{"formula": "CuSr2", "sg": "I4/mcm, #140", "xc": "HISS", "calculated band-gap energy [eV]": 0.0}